1. Ta8Tc [No. 139]: r2SCAN+rVV10 formation energy -0.13 eV/atom
2. AsBePSi [No. 9]: r2SCAN+rVV10 phonon thermal conductivity κph in the direction where it is highest, from the Boltzmann equation with r2SCAN at 300 K 82.79 W/(m·K)
3. BaGe [No. 63]: r²SCAN net magnetization 0.00 μ_B/atom
4. AsBePSn [No. 24]: r²SCAN incompressibility 73 GPa
5. MoO33Ta12 [No. 5]: HSE calculated smallest direct band-gap energy Eg,dir 4.17 eV, density 7.32 g/cc, decomposition energy ΔEd (compound minus competing phases) -19 meV/atom
6. PRu3U2 [No. 166]: r²SCAN density 13.78 g/cc, decomposition energy ΔEd (compound minus competing phases) 35 meV/atom, cohesion energy 6.17 eV/atom, density of states at the Fermi energy 0.66 per eV per atom
7. Se3Ta2 [No. 11]: r2SCAN+rVV10 density 9.98 g/cc, decomposition energy ΔEd (compound minus competing phases) 7 meV/atom, cohesion energy 5.83 eV/atom, density of states at the Fermi energy 0.38 per eV per atom [lab value: density = 10.04 g/cm³ (Mo2S3 type, X-ray density, X-ray diffraction)]
8. InSb3S6 [P21/m]: QSGW with the vertex vertex-corrected QSGW band gap 1.37 eV, smallest direct gap in vertex-corrected quasiparticle self-consistent GW 1.37 eV